{"formula": "IrAl(110) slab with Al/Ir termination carrying adsorbed Al(N(CH3)2)", "xc": "rev-vdW-DF2", "shortest bond from adsorbate Al to surface Ir [Å]": 2.46, "shortest bond from adsorbate Al to surface Al [Å]": 2.88, "Al-N bond length within the adsorbate [Å]": 1.78, "C-N bond length within the adsorbate [Å]": 1.45}